First-principles data

* Sc2NiGe6(11-1) slab in C2/m, #12, without spin polarization: r2SCAN+rVV10 surface energy 1.4 J/m2
* AgCu2NbTe4 in P-42m, (102) surface: r2SCAN+rVV10 surface energy 0.7 J/m2
* Mg2TeS in Pna21, (110) surface: r2SCAN+rVV10 surface energy 0.6 J/m2
* pyrochlore lutetium stannate(110) slab: r²SCAN surface energy 2.0 J/m2
* erbium oxyfluoride (ErOF) in P21/c, #14, (100) surface: r²SCAN surface energy 0.9 J/m2
* Zn4In6Se13(321) slab in I-43m, #217: r²SCAN surface energy 0.1 J/m2
* CsBa7Sc4Nb4O24 in P-43m, (110) surface: r²SCAN surface energy 1.3 J/m2
* PtSi2(110) slab in Cmce, #64: r²SCAN surface energy 0.8 J/m2